{"formula": "PtAl2", "sg": "Fm-3m, no. 225", "case": "fluorite structure, uniaxial tension along [100], all other stress components relaxed", "xc": "DFT-r2SCAN", "remark": "past the first instability in r2SCAN", "bond length d of the most stretched Al–Al pair at a tensile strain of 40% [Å]": 4.129, "bond length d of the most stretched Al–Al pair at a tensile strain of 42.5% [Å]": 4.203, "bond length d of the most stretched Al–Al pair at a tensile strain of 45% [Å]": 4.277, "bond length d of the most stretched Al–Al pair at a tensile strain of 47.5% [Å]": 4.350, "bond length d of the most stretched Al–Al pair at a tensile strain of 50% [Å]": 4.424, "bond length d of the most stretched Al–Al pair at a tensile strain of 52.5% [Å]": 4.498}
{"formula": "self-trapped holes (a peroxide at charge +2) in amorphous InGaZnO4 of low density (4.75 g/cm³)", "case": "on atoms within a few Å of an O site at the top of the valence band, originally bonded to Zn at 1.91 Å, Zn at 1.98 Å, In at 2.06 Å, Fermi level at the conduction band minimum, against the perfect film", "xc": "DFT-HSE06", "remark": "a learned potential made the glass; not checked against measurements, and a related check on crystals missed; one site in one model", "E^f (q = +2) [eV]": 3.98}
{"formula": "amorphous In-Zn oxide (In:Zn = 1:1)", "case": "Zn atom (with a share of the trapped electrons; neighbours O at 2.02, 2.02 and 2.05 Å; nearest metal In at 2.71 Å; 1.7 Å from the defect) at an O vacancy (charge 0; the missing O was bonded to 2 In and 3 Zn; nearest metals Zn at 1.7 Å, In at 2.0 Å, Zn at 2.2 Å, Zn at 2.6 Å and In at 2.6 Å)", "xc": "HSE06 ΔSCF on r2SCAN geometries", "remark": "not checked against measurements; a learned potential made the glass", "Zn 2p BE shift vs. mean Zn BE of the defect-free film [eV]": 0.09}
{"formula": "am-Ga2O3", "case": "Ga atom (bonded to 5 O at 1.82 to 2.13 Å), defect-free, melt-quenched sample 3", "xc": "HSE06 on r2SCAN geometries", "remark": "such values missed their lab check; a learned potential made the glass", "⁷¹Ga quadrupole coupling constant (C_Q) [MHz]": -25.6}
{"formula": "Cu(111) slab, initially bare, with O surface coverage of 13.7 atoms per square nanometre", "case": "A = 0.66 nm² per surface cell", "xc": "r2SCAN+rVV10", "remark": "a rebuilt layer, which a real surface needn't reach", "mean net atomic charge (Bader) before modification, surface Cu that gains 1 added O neighbours [e]": 0.02, "avg. Bader partial charge, surface Cu carrying 1 added O, after modification [e]": 0.22, "pre-modification average Cu–Cu back-bond distance (bonds that remain unbroken) at surface Cu sites that bind 1 added O [Å]": 2.515, "mean d(Cu–Cu) of intact back bonds, post-modification, surface Cu with 1 added O [Å]": 2.543}
{"formula": "the reaction Mo(Cp)* + O* → Mo(cyclo[CCHCHCHCH])* + OH* on Mo(321)", "xc": "rev-vdW-DF2", "remark": "this method puts whole depositions too far uphill", "reaction energy at infinite separation of the adsorbed species [eV]": 0.26}
{"formula": "coherently strained Mo film on bare TiN(100)", "case": "3-monolayer film", "xc": "r2SCAN+rVV10", "work function, φ [eV]": 4.13, "shortest distance between the first layer and substrate N atoms [Å]": 2.08, "Bader charge per atom in the first layer [e]": 0.06, "top-layer spin magnetic moment per atom (Hirshfeld, absolute value) [μB]": 0.60, "surface-layer d-band centre with respect to the Fermi level [eV]": -0.14}
{"formula": "nitrogen–phosphorus neutral-atom pair in isolation", "case": "lowest state found, impact parameter b = 0, vs. Ecm", "xc": "scalar-relativistic LDA", "remark": "not checked against measurements", "apsis of the collision at 1000 eV [Å]": 0.3108, "apsis of the collision at 3000 eV [Å]": 0.181}
{"formula": "aqueous cleavage of the Sb-O bond of Sb(OH)2-OSb(OH)2 (a cluster model of the native oxide of a III-V compound of Sb) by F⁻", "case": "1 M etchant, 3 more waters treated explicitly, associative channel", "xc": "ωB97M-V/SMD//B3LYP-D4", "remark": "this method missed its lab check", "electronic energy of the reactant complex relative to the isolated reactants [kJ/mol]": -56.2, "Eel(TS1, Sb-F formation) − Eel(separated reactants) [kJ/mol]": -47.2, "ΔEel (separated reactants → INT1 adduct) [kJ/mol]": -55.2, "electronic energy of the second saddle point (2 H transferred) relative to the separated-reactant asymptote [kJ/mol]": -2.4, "ΔE_elec of INT2 (adduct) vs. separated reactants [kJ/mol]": -18.3, "electronic energy ΔE of the third TS (transfer of H) measured from the isolated reactants [kJ/mol]": -3.1}
{"formula": "rock-salt TiN", "case": "Sn_Ti defect", "xc": "DFT-r2SCAN", "remark": "not checked against measurements", "diagonal component of the isotropic elastic dipole tensor, P11 = P22 = P33 (positive for lattice expansion) [eV]": 12.5}
{"formula": "perovskite SrTiO3 with 2 In for Ti and 1 O vacancy in 8 formula units", "case": "lowest arrangement found, stress-free, space group P1, pseudocubic axes a ≤ b ≤ c, single domain at 0 K and fixed strain", "xc": "DFT (LDA)", "remark": "the same calculation in r2SCAN+rVV10 missed its lab check; the cell is polar, so this may be a frozen ferroelectric's response; omits the quantum motion that keeps real SrTiO3 non-polar", "min. principal dielectric constant (static)": 54.0, "second-largest principal static dielectric constant": 94.8, "static dielectric constant εs (largest principal component)": 100}
{"formula": "interstitial C at the coincidence interface of B20 CoSi(001) with two sheets of graphene", "case": "solute density one per 0.77 nm², 4:15 coincidence cell, 15° rotation, graphene strained by 0.8% and -3%", "xc": "RPBE+D4", "remark": "not checked against measurements; an idealized interface, with no sites tried inside the graphene; the interface was relaxed in a higher electronic state", "ΔE_seg for the preferred segregation site, vs an interstitial site in bulk CoSi (<0 = bound) [eV]": -2.56}
{"formula": "orthorhombic ZrO2 (Pca21, No. 29) with 6.25% of its cations replaced by Sr, one (001) cation plane being filled before the adjacent one is started, and 3.12% of its O sites left vacant to balance the charge", "case": "Zr30Sr2O62 supercell, zero stress", "xc": "r2SCAN+rVV10", "effective coordination number around Sr": 6.5, "mean bond length around Sr [Å]": 2.460, "effective coordination number around Zr": 6.5, "mean bond length around Zr [Å]": 2.139, "effective coordination number around O": 3.3, "mean bond length around O [Å]": 2.143}
{"formula": "rocksalt-structured AlN with substitutional Y at a cation fraction of 50%", "case": "0 GPa, Al24Y24N48 quasirandom supercell, single configuration", "xc": "r2SCAN+rVV10", "remark": "not checked against measurements", "a lattice parameter [Å]": 4.614}
{"formula": "gas-phase reaction Al(CH3)3 + Si(OH)(CH3)(OSiH3)2 → Al(OSi(CH3)(OSiH3)2)(CH3)2 + CH4", "case": "second reactant: a molecular model of a silanol beside a methyl; surface modeled: a low-k organosilicate", "xc": "PW6B95-D3(BJ)//ωB97X-D3(BJ)", "remark": "not checked against measurements", "activation enthalpy at 298 K relative to the separated reactants on the singlet surface [kJ/mol]": -37.8}
{"formula": "α-Al2O3(0001) (hydroxylated, 15.3 μ-OH/nm²)", "case": "ordered monolayer of the silanetriol C2H8O3Si (O-H* + R-Si(OH)3 → O-Si(OH)2R* + H2O, R = ethyl), 3.41 × 10¹⁴ molecules/cm², 2 per cell", "xc": "r2SCAN+rVV10 on rev-vdW-DF2 geometries", "remark": "this kind of calculation missed its lab check; such changes were mostly too negative; the silanes aren't cross-linked", "surface-dipole contribution to the work function change on coating (vacuum-level step, no band bending) [eV]": 1.49}